First-principles data

demicheleite-(I) (BiSI) (Pnma, no. 62), (010) facet, slab thickness = 6.2 Å by DFT-PBE (remark: doubtful: it includes the strain energy of another functional's geometry) -> surface energy 0.4 J/m²
MgZnSe₂ (R3̄m, no. 166), (101̄0) facet, slab thickness = 6.6 Å by DFT-PBEsol -> surface energy 0.5 J/m²
YSc₄N₅ (C2/m, no. 12), (100) facet, slab thickness = 18.8 Å by PET-OMat-S+D3(BJ) (machine-learned potential) -> surface energy 3.3 J/m²
MgAl5 (C2/m), (010) surface, 5.8 Å film by MEAM (force field) -> surface energy 0.8 J/m²
monoclinic HfO2 (P21/c), (010) surface, 7.7 Å film by DFT-PBEsol (remark: doubtful: the cell's symmetry or starting geometry may have kept it from a lower structure) -> surface energy 2.7 J/m²
ZrHfC₂ (R3̄m, no. 166), (101̄0) facet, slab thickness = 4.7 Å by DFT (r2SCAN) -> surface energy 4.2 J/m²
Bi4Te2Se (R-3m), (11-20) surface, 4.4 Å film by DFT-PBE (remark: doubtful: it includes the strain energy of another functional's geometry) -> surface energy 0.3 J/m²
CuSbS₂ (Pmn2₁, no. 31), (100) facet, slab thickness = 3.9 Å by PET-MAD-S 1.6 (machine-learned potential) -> surface energy 0.3 J/m²
2H-CuInO₂, (112̄0) facet, slab thickness = 6.7 Å by PBEsol+D3 (remark: doubtful: it includes the strain energy of another functional's geometry) -> surface energy 1.2 J/m²
Sn2SSe (R-3m), (11-20) surface, 10.5 Å film by PET-MAD-S 1.6 (machine-learned potential) -> surface energy 0.4 J/m²
sylvite (KCl), (110) facet, slab thickness = 13.3 Å by BLYP (remark: doubtful: it includes the strain energy of another functional's geometry) -> surface energy 0.2 J/m² [experimental value: KCl (Fm-3m): mean surface energy 0.11 J/m² (298 K)]
B2 CoFe (Pm3̄m, no. 221), (110) facet, slab thickness = 11.9 Å by EAM (force field) -> surface energy 1.8 J/m²
zinc-blende GaBi (F4̄3m, no. 216), (110) facet, slab thickness = 6.7 Å by PET-OMat-S (machine-learned potential) -> surface energy 0.3 J/m²
LiSiNO (Pca2₁, no. 29), (100) facet, slab thickness = 10.5 Å by DFT-PBE -> surface energy 1.5 J/m²
Ga₃AlAs₂Bi₂ (Cm, no. 8), (010) facet, slab thickness = 10.8 Å by PBE+D3 (remark: doubtful: it includes the strain energy of another functional's geometry) -> surface energy 0.5 J/m²
HfTiO4 (P21/m), (010) surface, 5.5 Å film by WC (remark: doubtful: it includes the strain energy of another functional's geometry) -> surface energy 1.2 J/m²